Simulation summary

## p(2×2)-reconstructed clean Si(100) with buckled dimers, one impact of a neutral 25 eV Ar atom, incident at 75° from the normal, on a line that passes 1.56 Å from Si at the top and 1.55 Å from Si 0.7 Å below the top, slab at 0 K, at the moment of the greatest force on the projectile
PBEsol on r2SCAN geometries results
remark: not checked against measurements; one trajectory, not a mean
system potential energy measured from that of the unperturbed target and the free projectile: 2.59 eV

## pristine monoclinic HfO<sub>2</sub>(-111), one impact of a neutral 25 eV Ne atom, normal incidence, impact line 0.80 Å from an O atom 1.2 Å below the top and 1.59 Å from a Hf atom 1.2 Å below the top, slab at 0 K, at peak force on the projectile
PBEsol on r2SCAN geometries results
remark: not checked against measurements; one trajectory, not a mean
system potential energy measured from that of the unperturbed target and the free projectile: 10.28 eV

## rearranged form of amorphous SiO2 with F, one impact of a neutral 35 eV Ar atom, incident along the normal, aimed at a point 0.1 Å from the highest Si atom, on a line that passes 0.89 Å from F 0.8 Å above the top and 0.10 Å from Si 0.4 Å below the top, slab at 0 K, at the moment of the greatest force on the projectile
RPBE on r2SCAN geometries results
remark: not checked against measurements; one trajectory, not a mean; a learned potential made the glass
system potential energy measured from that of the unperturbed target and the free projectile: 9.33 eV

## free sheet of graphene, one impact of a neutral 25 eV Xe atom, incident along the normal, on a line that passes 1.10 Å from C at the top and 1.11 Å from C at the top, slab at 0 K, at the moment of the greatest force on the projectile
PBEsol on r2SCAN geometries results
remark: not checked against measurements; one trajectory, not a mean
system potential energy measured from that of the unperturbed target and the free projectile: 8.88 eV

## rearranged configuration of F- and NH-bearing amorphous Si<sub>3</sub>N<sub>4</sub>, one impact of a neutral 5 eV H atom, normal incidence, impact parameter 1.77 Å to H (0.7 Å above the top) and 1.30 Å to N (at the top), slab at 0 K, at the instant of peak force on the projectile
PBEsol on r2SCAN geometries results
remark: not checked against measurements; one trajectory, not a mean; a learned potential made the glass
system potential energy measured from that of the unperturbed target and the free projectile: 3.08 eV

## reconstructed variant of F-bearing amorphous Al<sub>2</sub>O<sub>3</sub>, one impact of a neutral 25 eV Ar atom, impinging along the normal, aimed 0.1 Å from the highest Al, with the line 0.84 Å from an F atom 1.3 Å over the top and 0.10 Å from an Al atom in the top level, surface at 0 K, at maximum projectile force
PBEsol on r2SCAN geometries results
remark: not checked against measurements; one trajectory, not a mean; a learned potential made the glass
system potential energy measured from that of the unperturbed target and the free projectile: 6.30 eV

## bare MgO(100), one impact of a neutral 25 eV Ar atom, incident along the normal, aimed at a point 0.1 Å from the highest atom, which is O, on a line that passes 0.09 Å from O at the top and 0.10 Å from Mg 2.1 Å below the top, slab at 0 K, at the moment of the greatest force on the projectile
DFT (r2SCAN) results
remark: not checked against measurements; one trajectory, not a mean
system potential energy measured from that of the unperturbed target and the free projectile: 9.18 eV